First-principles data

* NaCrO4 in Cmcm: DFT-HSE06 calculated electronic band gap 2.02 eV
* RbBe2CN3 in Cmcm: DFT-HSE06 calculated smallest direct gap 2.44 eV
* RbFeO(SO4) in #33: DFT-r2SCAN ΔH_f -1.75 eV atom⁻¹
* NaLi5B2N4 in #4: derived from the RPA on formation and cohesion (on PBEsol's orbitals) ΔE_f per N atom (RPA) -2.51 eV
* L12 ZrIr3 in #221: DFT-PBE crystal density 17.63 g/cm3, energy above the convex hull of competing phases -216 meV per atom, cohesive energy E_c 7.79 eV atom⁻¹, DOS at the Fermi level 0.73 per eV per atom
* α-Sb2Te3: r2SCAN+D3 magnetic moment 0.00 μ_B/atom
* Cs2Na2PbTe4 in #132: DFT-r2SCAN cell volume per atom 45.3 A^3/atom
* Cs2Zr(PO4)2 in #164: r2SCAN+rVV10 ΔH_f -2.86 eV atom⁻¹
* Sr3Mn2O5(OH)2 in C2: r2SCAN+U+rVV10 cell volume per atom 11.7 A^3/atom
* MnAuF6 in I4/mmm: r2SCAN+U crystal density 4.39 g/cm3
* Cs2AgAu in #166: DFT-PBE crystal density 4.36 g/cm3, cohesive energy E_c 1.86 eV atom⁻¹
* MnSnN2 in #122: DFT-r2SCAN calculated electronic band gap 0.11 eV
* Mn6Ir2N in #51: DFT-r2SCAN ΔH_f -0.41 eV atom⁻¹
* Tl2MoCl6 in #139: r2SCAN+U ΔH_f -1.19 eV atom⁻¹
* BaPbMgF6 in #107: DFT-HSE06 calculated electronic band gap 6.18 eV
* Tl2AgBS3 in #146: r2SCAN+rVV10 ΔH_f -0.37 eV atom⁻¹